We ran HSE06 on a W-on-In substitution in amorphous In$_{40}$O$_{60}$ (⟨…⟩ over sites) (remark: this method failed its lab check; a learned potential made the glass; only 2 of 5 sites gave a value) and found that its transition level above valence band (+3/+2) is 2.46 eV and its transition level below conduction band (+3/+2) is -0.31 eV.
We ran r2SCAN+rVV10 on amorphous Hf$_{0.5}$La$_{0.39}$Al$_{0.11}$O$_{1.43}$N$_{0.214}$ (remark: a learned potential made the glass; this method failed its lab check; its conductivities tend to be low) and found that its Allen-Feldman thermal conductivity at 300 K is 0.753 W/(m K) and its thermal diffusivity at 300 K is 0.330 mm²/s.